DFT-r2SCAN run on RbV2HS2 [P4/mmm] finished: largest atomic moment = 1.64 μB, magnetisation = 0.00 T, lead of parallel spins over the best other order = -410 meV per magnetic atom
r2SCAN+rVV10 run on K15F16 [I4/m, #87], NSP calculation finished: density = 2.34 g/cm³, cohesive energy = 3.75 eV/atom
DFT-PBE run on MoSi2 [P6222] finished: calculated band gap = 0.00 eV
DFT-PBE run on Pt3Al2 [C2/m] finished: volume = 14.8 Å³/atom
r2SCAN+U run on BeAl2VO6 [Pnma, #62] finished: volume = 8.6 Å³/atom
r2SCAN+rVV10 run on InWO3F3 [R3, #146] finished: net magnetic moment = 0.00 μB/atom
r2SCAN+rVV10 run on Ba3Zr2O5(O2)2 [Immm, #71] finished: formation energy = -3.01 eV/atom
r2SCAN+rVV10 run on BiC6F3 [P-1, #2] finished: bulk modulus = 95 GPa
r2SCAN+rVV10 run on Cs2AuScBr6 [I4/mmm, #139] finished: formation energy = -1.61 eV/atom
r2SCAN+U run on Ba2FeMoO6 [I4/mmm] finished: calculated band gap = 0.86 eV
DFT-r2SCAN run on VPdAs [P4/nmm] finished: density = 8.24 g/cm³, energy above competing phases = 119 meV/atom, cohesive energy = 4.27 eV/atom, states at Fermi level = 0.52 per eV per atom
rev-vdW-DF2 run on CuBr2 (copper(II) bromide) [C2/m, #12] finished: formation energy = -0.31 eV/atom; vs experiment: formation enthalpy -139 kJ/mol, or -0.48 eV/atom (298 K)
DFT-PBE run on La3Ir7B2 [R-3m, #166] finished: density = 14.68 g/cm³, energy above competing phases = 25 meV/atom, cohesive energy = 7.05 eV/atom, states at Fermi level = 0.87 per eV per atom
r2SCAN+U run on LaFeO3 (lanthanum ferrite) [R-3, #148] finished: calculated band gap = 2.86 eV
r2SCAN+U run on Fe2OF3 [C2/m, #12] finished: density = 4.13 g/cm³, energy above competing phases = 99 meV/atom
DFT-r2SCAN run on CuScS2 [P-3m1, #164] finished: net magnetic moment = 0.00 μB/atom
DFT-PBE run on Sr3CaF8 [Pm-3m, #221] finished: formation energy = -3.92 eV/atom
DFT-r2SCAN run on MgHfS3 [Fddd, #70] finished: volume = 20.8 Å³/atom
r2SCAN+U run on RbCrZrF7 [Cmcm] finished: formation energy = -3.49 eV/atom
DFT-r2SCAN run on Cu(OH)F (copper hydroxyfluoride) [Cc, #9] finished: density = 4.13 g/cm³, cohesive energy = 3.74 eV/atom
r2SCAN+U run on KFeTiO4 [Pc] finished: calculated least direct gap = 3.43 eV
DFT-HSE06 run on NOCl3 [P21/m, #11] finished: calculated least direct gap = 2.96 eV
HSE06+D3 run on BiInO3 (bismuth indate) [Pnma, #62] finished: net magnetic moment = 0.00 μB/atom
DFT-r2SCAN run on Mg3Zr [Pm-3m, #221] finished: volume = 22.1 Å³/atom